DFT results

Q: What does HSE06 give for a P–O defect pair (P_Si–O_i) in β-Si3N4 in P63/m, hexagonal (charge 0, spin 1/2, about Cs symmetry, nucleus: N with 2 Si at 1.72 Å, with the most spin)?
A: The smallest-magnitude principal value of the ¹⁴N hyperfine tensor is -13.3 MHz, the intermediate-magnitude principal value of the ¹⁴N hyperfine tensor is -13.8 MHz, the A(¹⁴N) principal value (largest in magnitude) is 98.7 MHz and the core-polarization contribution to the ¹⁴N isotropic hyperfine coupling constant is -36.9 MHz.

Task: estimate the LAK on r2SCAN geometries result for an O atom (bonded to 2 In, 1 Ga and 1 Zn; 2.52 Å from the defect) at an O vacancy holding one H (charge +1; as H on metal; the missing O was bonded to 2 In, 1 Ga and 1 Zn; nearest metals Ga at 2.0 Å, In at 2.3 Å, Zn at 2.3 Å, In at 2.4 Å and Zn at 3.3 Å) in InGaZnO4 in the amorphous phase (remark: such values missed their lab check; a learned potential made the glass).
Answer: ¹⁷O C_Q 1.80 MHz

Task: estimate the r2SCAN on r2SCAN+rVV10 geometries result for intact adsorbed HexSH on Ru(0001)-p(2×2)-O (θ = 1/4, hcp sites) (surface coverage 0.99 nm⁻²).
Answer: work function (WF) of the surface with the adsorbed species 3.98 eV

Task: estimate the harmonic transition-state theory on rev-vdW-DF2 result for the reaction chain-C6* → CCCC* + C2* on Si-terminated tetragonal WSi2(112) (chain-C6: a chain of bare carbon atoms) (remark: this method missed its lab check on barriers).
Answer: log10 of the forward rate coefficient in s⁻¹ at 200 °C -10.3, log10 of the forward rate coefficient in s⁻¹ at 300 °C -6.0, log10 of the forward rate coefficient in s⁻¹ at 400 °C -2.9 and log10 of the site-normalized backward rate constant in s⁻¹ at unit coverages, 300 °C 4.5

Task: estimate the ωB97M-V/SMD//B3LYP-D4 with 12 explicit outer waters result for the aqueous [Mn(C6H4N3)(H2O)5]⁺ ion (octahedral, sextet, ligand bound by 1 ring N; ligand, in any protonation state: benzotriazole).
Answer: combined IAO charge of all outer-sphere H2O molecules 0.20 e

Q: What does DD-RSH-CAM give for a B substitutional on O (B_O) in rutile SnO2 in P42/mnm, tetragonal (remark: the host's gap may be too wide)?
A: The (3+/2+) thermodynamic transition level above the valence band edge is 4.00 eV and the (3+/2+) thermodynamic transition level below the conduction band edge is 0.14 eV.

Q: What does r2SCAN+rVV10 give for a ferroelectric o-phase (Pca21) Hf0.5Zr0.5O2 (001) layer between two grounded W (110) contacts (abrupt-interface single-domain slab with 8 cation planes, ordered cation arrangement, film lattice imposed in plane on bcc W, zero of polarization at cubic fluorite, 1/2 H inserted at the top interface per topmost cation, P toward the top electrode) (remark: the same calculation in HSE06 missed its lab check)?
A: The n-type Schottky barrier with polarisation pointing away from the interface is 1.60 eV, the electron SBH at the interface on the head side of the polarization vector is 1.76 eV, the EF − EV at the interface that the polarisation points away from is 3.02 eV and the EF − EV at the interface that the polarisation points towards is 2.86 eV.

Task: estimate the r²SCAN result for a Ga atom (bonded to 5 O; 3.88 Å from the defect) at an O vacancy holding one H (charge -1; as H on metal; the missing O was bonded to 2 Ga and 1 Zn; nearest metals Ga at 1.2 Å, Ga at 1.8 Å, Zn at 2.5 Å, Ga at 3.3 Å and Ga at 3.3 Å) in amorphous Ga-Zn oxide (Ga:Zn = 5:1) (remark: such values missed their lab check; a learned potential made the glass; metals trap two of the electrons, and in HSE06 such forms are almost never as stable as charge +1).
Answer: nuclear quadrupole coupling constant C_Q of ⁷¹Ga 8.8 MHz and asymmetry parameter of the nuclear quadrupole interaction 0.75

Q: What does PBE0-D3(BJ) give for the gas-phase reaction Si(nPr)4 → SiH(nPr)3 + propene?
A: The imaginary frequency of the transition state (absolute value) is 789 cm⁻¹, the length of the C-H bond being cleaved at the first-order saddle point is 1.434 angstrom, the length of the Si-C bond being cleaved at the first-order saddle point is 2.292 angstrom and the length of the incipient Si-H bond at the first-order saddle point is 1.622 angstrom.

Task: estimate the CCSD(T)//ωB97X-D3(BJ) result for the gas-phase reaction e + SnCl → Sn⁺ + Cl + 2e (remark: not checked against measurements).
Answer: minimum energy thermochemically required for the reaction at 0 K 10.94 eV

Task: estimate the HSE06 ΔSCF on r2SCAN geometries result for an O atom (neighbours In at 2.11 Å (which has 5 O), In at 2.22 Å (6 O), In at 2.23 Å (6 O), In at 2.26 Å (6 O)) in In2O3 in the amorphous phase (quenched sample no. 1, free of defects) (remark: not checked against measurements; a learned potential made the glass).
Answer: ΔBE(O 1s) relative to the O mean in the defect-free film -0.07 eV

Task: estimate the RPBE result for interstitial O in Co in Fm-3m (ferromagnetic, most stable site, O next to 6 Co).
Answer: shortest O-Co interatomic distance 1.94 angstrom and separation of the oxygen atom from the closest ideal O-neighboring cobalt lattice site 1.78 angstrom

Q: What does RPBE on rescaled rev-vdW-DF2 geometries give for one Ni-for-Si substitution 0.4 Å deep in NbSi2(10-12) with Si termination (Ni moves off-site on relaxation) (remark: the same calculation in rev-vdW-DF2 missed its lab check on pure metals)?
A: The energy change on replacing one Si with Ni (solid Si and ferromagnetic solid Ni reservoirs) is 1.08 eV and the E_segr from a like site at 4.1 Å depth to this site (negative if exothermic) is -0.16 eV.

Task: estimate the PBE0-D3(BJ) result for the gas-phase reaction ZrMe(OMe)3 → ZrMe(OMe)2 + OMe (remark: not checked against measurements).
Answer: bond dissociation enthalpy (BDE) at 298 K 470.9 kJ mol⁻¹ and entropy of reaction at 298 K and 1 bar 179 J/(mol K)

Task: estimate the HISS result for a S substitutional on O (S_O) in α-Al2O3 in R-3c, rhombohedral (total spin moment of 1 μB in the +1 charge state and 0 μB in the 0 charge state) (remark: one charge is never the lowest (negative U); such barriers missed their lab check, and real ones can be far lower).
Answer: hole capture barrier Eb (classical, CCD, initial charge state q = 0) 0.24 eV and Marcus hole-capture barrier, q = 0 0.19 eV

Q: What does LAK on r2SCAN geometries give for an O atom (bonded to 2 In and 1 Zn; 3.31 Å from the defect) at interstitial H (charge +1; as a hydroxyl; nearest metals In at 2.6 Å, In at 2.7 Å, In at 2.7 Å, Zn at 2.8 Å and Ga at 3.2 Å) in amorphous In-Ga-Zn-O (In:Ga:Zn = 2:1:1) (remark: such values missed their lab check; a learned potential made the glass)?
A: The ¹⁷O C_Q is 4.04 MHz.

Task: estimate the r2SCAN-D4//ωB97X-D3(BJ) result for the gas-phase dissociative ionization e⁻ + Et2S → CH3CH2S⁺ (rearranged) + C2H5 + 2 e⁻ (parent molecule: diethyl sulfide) (remark: not checked against measurements).
Answer: minimum energy thermochemically required for the reaction at 0 K 9.93 eV

Q: What does transition-state theory on rev-vdW-DF2//r2SCAN+rVV10 give for the reaction [C2H3O2]* + Ru(C6H6)(chd) → [C2H3O2]Ru(C6H6)* + chd (Ru(C6H6)(chd) = (benzene)(1,3-cyclohexadiene)ruthenium) at a full inhibitor layer of acetic acid (bound by AcOH → C2H3O2* + ½ H2; 5.6 per nm²), less one molecule per cell, on bare TiN(100) slab (A = 1.78 nm², P = 10 Pa) (remark: not checked against measurements; from a constrained structure, not a true saddle; its electronic state is in doubt; the final products' energy is unknown; with estimated vibrations)?
A: The lg(r_net / s⁻¹) per site, competing pathways excluded, T = 150 °C is -41.2, the lg(r_net / s⁻¹) per site, competing pathways excluded, T = 250 °C is -33.6 and the lg(r_net / s⁻¹) per site, competing pathways excluded, T = 350 °C is -28.3.

Task: estimate the LAK on r2SCAN geometries result for interstitial H (charge 0; as H on metal; nearest metals Zn at 1.8 Å, Zn at 1.8 Å, In at 2.1 Å, Zn at 2.9 Å and In at 3.5 Å) in amorphous In-Ga-Zn-O (In:Ga:Zn = 5:1:6) (remark: not checked against measurements; a learned potential made the glass; the structure isn't a minimum in HSE06; this form is never the stable one in HSE06).
Answer: In, Ga and H hyperfine-induced ESR width (SD of the full spectrum about its centre) 16.3 mT, rms width of the whole ESR spectrum from In, Ga and H hyperfine coupling with the dominant nucleus omitted 12.4 mT and PR_spin (fraction of cell, ≈160 atoms) 0.065

Task: estimate the r²SCAN result for Li_Ta in a-Ta4N5 (mean of the per-site values) (remark: not checked against measurements; a learned potential made the glass; only 1 site gave a value; sites were chosen for an easy hop of the host's atom).
Answer: migration barrier into a neighboring Ta vacancy 0.35 eV and relative activation energy for vacancy hopping vs Ta (barrier difference less binding) -0.37 eV

Q: What does r2SCAN with HSE06 band edges give for a W substitutional on Y (W_Y) in trigonal YOF?
A: The highest stable defect charge state is 3 e.

Q: What does scalar-relativistic MP2 give for a pair of neutral O and Hf atoms in vacuum (spin-polarized (unrestricted), lowest state found) (remark: unlike r2SCAN's)?
A: The net number of unpaired spins at a separation of 0.4 Å is 0.00, the net number of unpaired spins at a separation of 0.6 Å is 2, the net number of unpaired spins at a separation of 0.7 Å is 2 and the net number of unpaired spins at a separation of 0.8 Å is 2.

Q: What does transition-state theory on HSE06-D3(BJ)//r2SCAN+rVV10 give for the reaction O-H* + MoO2(acac)2 → O-MoO2(acac)* + Hacac (MoO2(acac)2 = bis(acetylacetonato)dioxomolybdenum) on amorphous TiO2 film surface with an areal OH density of 4.1/nm² (A = 1.46 nm², P = 10 Pa) (remark: not checked against measurements; a lower, reacted state exists; one patch of a glass that a learned potential made; with estimated vibrations)?
A: The Arrhenius activation energy of the gaseous product's desorption step, 250 °C is 0.72 eV and the log10 of the rate coefficient for desorption of the gaseous product in s⁻¹ at 250 °C is 11.0.

Task: estimate the binary-encounter-Bethe (BEB) theory on Hartree-Fock orbitals with an ωB97M-V threshold result for gaseous Mn(iPr-amd) (name: (N,N'-diisopropylacetamidinato)manganese) (remark: not checked against measurements; Hartree-Fock's electronic state may differ from DFT's).
Answer: maximum total ionisation cross section by electron impact 27.4 Å² and position of the maximum in the electron ionisation cross-section 76 eV